Relaxed structures from a DFT study of the etch step *ZrF4 + *O + HF(g) + HF(g) → *ZrF4-F + *O-H + HF(g) (HF splitting its H-F bond over ZrF4 and O, with a second HF as the proton's relay) on fluorinated monoclinic ZrO2(-111), with 18.0 F per nm²

They can include metastable forms, forms that only their symmetry keeps from distorting, and reference structures, such as a clean host or a free molecule. Many lattices were held, and may come from another functional. Learned potentials proposed many of the starting structures, and made any amorphous part.

A slab (49 F, 1 H, 48 O and 36 Zr atoms), relaxed in r2SCAN+rVV10 with the first 48 atoms held:
134
Lattice="11.9703 0 0 -4.9808 11.1149 0 0 0 27.5" pbc="T T F"
F 9.416 1.998 6.005
F 3.769 5.708 6.004
F -1.879 9.416 6
F 6.556 1.361 6.582
F 0.907 5.067 6.582
F 7.224 8.771 6.582
F 2.499 2.951 6.812
F 8.819 6.657 6.812
F 3.168 10.36 6.813
F -0.054 2.424 6.918
F 6.268 6.127 6.92
F 0.618 9.832 6.919
F 1.662 0.015 7.116
F 7.983 3.722 7.116
F 2.332 7.427 7.116
F 10.669 0.321 7.457
F 5.018 4.027 7.456
F -0.633 7.733 7.457
Zr 9.733 2.516 7.792
Zr 4.082 6.221 7.793
Zr -1.568 9.925 7.79
O 4.276 0.652 7.855
O -1.375 4.358 7.854
O 4.945 8.062 7.856
Zr 6.382 0.217 8.083
Zr 0.73 3.923 8.081
Zr 7.05 7.628 8.082
Zr 3.832 2.529 8.253
Zr -1.818 6.235 8.253
Zr 4.502 9.94 8.254
F 8.421 0.907 8.529
F 2.77 4.612 8.528
F -2.88 8.319 8.529
Zr 0.496 0.382 8.725
Zr 6.815 4.087 8.724
Zr 1.165 7.793 8.724
F 1.828 2.098 8.913
F 8.149 5.802 8.914
F 2.499 9.507 8.915
O 5.924 2.207 8.965
O 0.273 5.912 8.964
O 6.593 9.617 8.966
O -0.662 2.122 9.224
O 5.658 5.827 9.225
O 0.008 9.533 9.225
O 8.57 3.279 9.473
O 2.92 6.984 9.473
O -2.73 10.69 9.473
O 3.839 2.975 10.207
O -1.789 6.678 10.197
O 4.546 10.4 10.217
O 6.645 0.265 10.526
O 1.011 3.934 10.541
O 7.352 7.649 10.485
O 0.227 0.268 10.809
O 6.541 4.004 10.84
O 0.891 7.695 10.842
Zr -0.08 5.701 11.118
Zr 6.293 9.398 11.075
Zr 5.516 2.051 11.152
O -1.422 4.153 11.231
O 4.928 7.861 11.189
O 4.224 0.466 11.329
Zr 6.025 6.072 11.339
Zr -0.305 2.338 11.387
Zr 0.377 9.785 11.36
Zr 8.606 3.566 11.528
Zr 2.946 7.24 11.531
O 9.713 1.701 11.638
O 4.077 5.446 11.592
O -1.568 9.15 11.621
Zr -2.71 10.953 11.566
Zr 8.378 0.165 11.725
Zr -2.862 7.567 11.749
Zr 2.763 3.871 11.802
O 8.084 5.624 12.04
O 2.434 9.341 12.004
O 1.767 1.893 12.066
O 7.3 1.989 12.375
O 1.69 5.673 12.391
O -3.99 9.347 12.363
O 4.461 2.942 12.703
O -1.155 6.591 12.664
O 5.049 9.936 12.775
H 4.597 9.069 12.873
F 11.71 0.497 13.327
O -0.231 2.91 13.378
O 6.125 6.495 13.407
O 0.537 10.228 13.412
O 3.497 7.673 13.546
O 8.948 3.826 13.626
O 2.494 0.013 13.748
O 8.174 0.045 13.884
O -3.189 7.401 13.902
F 0.917 7.573 13.9
O 2.354 3.684 13.964
F 6.423 3.867 14.099
Zr 1.345 1.793 14.153
Zr 7.81 5.556 14.18
Zr 2.236 9.291 14.158
F -0.064 5.085 14.432
F 5.564 1.474 14.484
Zr 7.698 2.057 14.62
Zr -1.095 7.077 14.597
Zr 4.377 3.4 14.717
Zr 1.957 5.708 14.821
F 6.405 8.889 14.751
O -1.36 8.979 14.753
Zr -3.425 9.387 14.78
O 9.753 1.706 14.941
O 4.029 5.371 14.888
Zr 5.302 10.917 14.86
Zr -1.429 3.536 15.137
Zr 4.933 7.185 15.12
Zr -0.607 10.884 15.199
F 4.035 9.297 15.342
F 3.19 1.791 15.389
F -2.335 5.613 15.423
F -4.55 11.095 15.428
F 0.34 2.476 15.779
F 6.682 6.039 15.782
F 2.723 7.334 15.824
F 1.074 9.63 15.786
F 8.267 3.614 15.884
F 0.255 6.75 16.064
F 7.437 1.04 16.199
F -2.367 10.544 16.238
F -3.513 8.253 16.326
F 5.354 3.279 16.358
F 1.883 4.636 16.374
F 5.315 10.855 16.739
F 4.88 0.424 16.885
F -1.229 3.955 16.967
F 5.096 7.557 16.961
